DFT results

crystal	system	method	remark	result
isolated neutral H–P atom pair	b = 0 trajectory on the lowest electronic state found, as a function of relative translational energy	scalar-relativistic Hartree-Fock	not checked against measurements	distance of closest approach (at 1 eV) 1.026 Å; distance of closest approach (at 3 eV) 0.956 Å; distance of closest approach (at 10 eV) 0.815 Å; distance of closest approach (at 30 eV) 0.634 Å; distance of closest approach (at 100 eV) 0.4041 Å; distance of closest approach (at 300 eV) 0.2285 Å
an isolated pair of neutral Sr and Hf atoms	lowest electronic state found, head-on collision, by centre-of-mass energy	scalar-relativistic MP2	not checked against measurements; lacks spin-orbit coupling, which matters here	distance of closest approach (at 1 eV) 2.492 Å; distance of closest approach (at 3 eV) 2.182 Å; distance of closest approach (at 10 eV) 1.776 Å; distance of closest approach (at 30 eV) 1.485 Å; distance of closest approach (at 100 eV) 1.185 Å